DFT results

According to r2SCAN, rhombohedral CdSc3(BO3)4 (R32, no. 155) has a nearest neighbours (B–O) of 1.37 Å, a nearest neighbours (Sc–O) of 2.07 Å and a nearest neighbours (Cd–O) of 2.42 Å.
At the r²SCAN+rVV10 level, triclinic C8H18Cl2N2PtS2 (P-1, no. 2) shows a nearest neighbours (N–H) of 1.02 Å, a nearest neighbours (H–C) of 1.09 Å, a nearest neighbours (N–C) of 1.29 Å, a nearest neighbours (C–S) of 1.73 Å, a nearest neighbours (N–Pt) of 2.00 Å and a nearest neighbours (Pt–Cl) of 2.32 Å.
At the r2SCAN level, triclinic Pt4Cu5Al (P-1, no. 2) shows a nearest neighbours (Pt–Al) of 2.53 Å and a nearest neighbours (Cu–Cu) of 2.56 Å.
At the r²SCAN+rVV10 level, Rb2AuTaSe4 (Fddd) shows a nearest neighbours (Ta–Se) of 2.42 Å, a nearest neighbours (Au–Se) of 2.61 Å and a nearest neighbours (Rb–Se) of 3.47 Å.
According to r2SCAN, hexagonal Lu5Ge3C (P6_3/mcm, no. 193) has a nearest neighbours (Lu–C) of 2.40 Å and a nearest neighbours (Lu–Ge) of 2.92 Å.
According to r²SCAN+rVV10, monoclinic KHPo (Pm, no. 6) has a nearest neighbours (H–H) of 0.75 Å, a nearest neighbours (K–H) of 2.88 Å and a nearest neighbours (Po–Po) of 3.23 Å.
According to r2SCAN, orthorhombic NbFeB (Pnma, no. 62) has a nearest neighbours (Fe–B) of 2.16 Å and a nearest neighbours (Nb–B) of 2.41 Å.
According to r2SCAN, tetragonal Y2MgPd9 (P4/mmm, no. 123) has a nearest neighbours (Mg–Pd) of 2.77 Å, a nearest neighbours (Pd–Pd) of 2.77 Å and a nearest neighbours (Y–Pd) of 2.87 Å.